DFT results

formula	space group	system	theory	result
RbLi₂Sc₃O₆	No. 10	-	HSE06	calculated E_gap 5.12 eV
La₄Mg₆IrSn₆	No. 229	-	r²SCAN	mass per unit volume 6.27 g cm⁻³; crystal binding energy relative to isolated atoms 3.65 eV/atom; electronic density of states at the Fermi level N(EF) 0.346 per eV per atom
Li3BiMg2O6	C2/m	neutral O vacancy	r²SCAN+rVV10	change in net magnetic moment per vacancy 0.00 μ_B
Pd₂Pt₄Au₃	No. 12	-	r²SCAN	average volume per atom 15.9 Å³/atom